Simulation summary

With DFT (r2SCAN), we obtain for BaSrLa2V2O8 (space group Amm2) (remark: doubtful: the cell and its end members may not have kept one structure) an E_mix (ref. SrLaVO4 and BaLaVO4, both Cmcm) of 3.956 meV per atom.